Computed values

oxygen–chromium neutral-atom pair in isolation, lowest electronic state found, classical scattering, repulsive part of the potential, O projectile on a stationary Cr target, lab-frame energy by scalar-relativistic r2SCAN (remark: not checked against measurements) -> nuclear stopping cross-section Sn(E) at E = 131 eV 92.1 eV Å², nuclear stopping cross-section Sn(E) at E = 392 eV 165 eV Å², nuclear stopping cross-section Sn(E) at E = 1308 eV 273 eV Å², nuclear stopping cross-section Sn(E) at E = 3923 eV 342 eV Å²
carbon–barium neutral-atom pair in isolation, lowest electronic state found, classical scattering, repulsive part of the potential, C projectile on a stationary Ba target, lab-frame energy by scalar-relativistic r2SCAN (remark: not checked against measurements) -> nuclear stopping cross-section Sn(E) at E = 109 eV 48.4 eV Å², nuclear stopping cross-section Sn(E) at E = 326 eV 83.2 eV Å², nuclear stopping cross-section Sn(E) at E = 1087 eV 130 eV Å², nuclear stopping cross-section Sn(E) at E = 3262 eV 170 eV Å²
fluorine–xenon neutral-atom pair in isolation, lowest electronic state found, classical scattering, repulsive part of the potential, Xe projectile on a stationary F target, lab-frame energy by scalar-relativistic r2SCAN (remark: not checked against measurements) -> nuclear stopping cross-section Sn(E) at E = 791 eV 578 eV Å², nuclear stopping cross-section Sn(E) at E = 2373 eV 1070 eV Å², nuclear stopping cross-section Sn(E) at E = 7911 eV 1730 eV Å², nuclear stopping cross-section Sn(E) at E = 23732 eV 2410 eV Å²
an isolated pair of neutral Ca and La atoms, lowest electronic state found, classical scattering by the repulsive part of the potential, Ca striking La at rest, by laboratory energy by scalar-relativistic r2SCAN (remark: not checked against measurements) -> nuclear stopping cross-section Sn(E) at E = 129 eV 216 eV Å², nuclear stopping cross-section Sn(E) at E = 387 eV 388 eV Å², nuclear stopping cross-section Sn(E) at E = 1289 eV 653 eV Å², nuclear stopping cross-section Sn(E) at E = 3866 eV 993 eV Å²
manganese–tin neutral-atom pair in isolation, lowest electronic state found, classical scattering, repulsive part of the potential, Sn projectile on a stationary Mn target, lab-frame energy by scalar-relativistic r2SCAN (remark: not checked against measurements) -> nuclear stopping cross-section Sn(E) at E = 316 eV 617 eV Å², nuclear stopping cross-section Sn(E) at E = 948 eV 1130 eV Å², nuclear stopping cross-section Sn(E) at E = 3161 eV 1980 eV Å², nuclear stopping cross-section Sn(E) at E = 9482 eV 3150 eV Å²
copper–iodine neutral-atom pair in isolation, lowest electronic state found, classical scattering, repulsive part of the potential, I projectile on a stationary Cu target, lab-frame energy by scalar-relativistic r2SCAN (remark: not checked against measurements) -> nuclear stopping cross-section Sn(E) at E = 300 eV 575 eV Å², nuclear stopping cross-section Sn(E) at E = 899 eV 1120 eV Å², nuclear stopping cross-section Sn(E) at E = 2997 eV 2100 eV Å², nuclear stopping cross-section Sn(E) at E = 8991 eV 3330 eV Å²
zinc–rhenium neutral-atom pair in isolation, lowest electronic state found, classical scattering, repulsive part of the potential, Zn projectile on a stationary Re target, lab-frame energy by scalar-relativistic r2SCAN (remark: not checked against measurements) -> nuclear stopping cross-section Sn(E) at E = 135 eV 229 eV Å², nuclear stopping cross-section Sn(E) at E = 405 eV 439 eV Å², nuclear stopping cross-section Sn(E) at E = 1351 eV 841 eV Å², nuclear stopping cross-section Sn(E) at E = 4053 eV 1430 eV Å²
an isolated pair of neutral Be and Al atoms, lowest electronic state found, classical scattering by the repulsive part of the potential, Al striking Be at rest, by laboratory energy by scalar-relativistic r2SCAN (remark: not checked against measurements) -> nuclear stopping cross-section Sn(E) at E = 399 eV 231 eV Å², nuclear stopping cross-section Sn(E) at E = 1198 eV 329 eV Å², nuclear stopping cross-section Sn(E) at E = 3994 eV 399 eV Å², nuclear stopping cross-section Sn(E) at E = 11982 eV 374 eV Å²
oxygen–tin neutral-atom pair in isolation, lowest electronic state found, classical scattering, repulsive part of the potential, O projectile on a stationary Sn target, lab-frame energy by scalar-relativistic r2SCAN (remark: not checked against measurements) -> nuclear stopping cross-section Sn(E) at E = 113 eV 73.0 eV Å², nuclear stopping cross-section Sn(E) at E = 340 eV 128 eV Å², nuclear stopping cross-section Sn(E) at E = 1135 eV 211 eV Å², nuclear stopping cross-section Sn(E) at E = 3404 eV 288 eV Å²
potassium–ruthenium neutral-atom pair in isolation, lowest electronic state found, classical scattering, repulsive part of the potential, Ru projectile on a stationary K target, lab-frame energy by scalar-relativistic r2SCAN (remark: not checked against measurements) -> nuclear stopping cross-section Sn(E) at E = 359 eV 557 eV Å², nuclear stopping cross-section Sn(E) at E = 1076 eV 1040 eV Å², nuclear stopping cross-section Sn(E) at E = 3585 eV 1880 eV Å², nuclear stopping cross-section Sn(E) at E = 10755 eV 2760 eV Å²
chromium–cesium neutral-atom pair in isolation, lowest electronic state found, classical scattering, repulsive part of the potential, Cr projectile on a stationary Cs target, lab-frame energy by scalar-relativistic r2SCAN (remark: not checked against measurements) -> nuclear stopping cross-section Sn(E) at E = 139 eV 262 eV Å², nuclear stopping cross-section Sn(E) at E = 417 eV 482 eV Å², nuclear stopping cross-section Sn(E) at E = 1391 eV 843 eV Å², nuclear stopping cross-section Sn(E) at E = 4174 eV 1320 eV Å²
argon–nickel neutral-atom pair in isolation, lowest electronic state found, classical scattering, repulsive part of the potential, Ar projectile on a stationary Ni target, lab-frame energy by scalar-relativistic r2SCAN (remark: not checked against measurements) -> nuclear stopping cross-section Sn(E) at E = 168 eV 243 eV Å², nuclear stopping cross-section Sn(E) at E = 504 eV 438 eV Å², nuclear stopping cross-section Sn(E) at E = 1681 eV 785 eV Å², nuclear stopping cross-section Sn(E) at E = 5042 eV 1130 eV Å²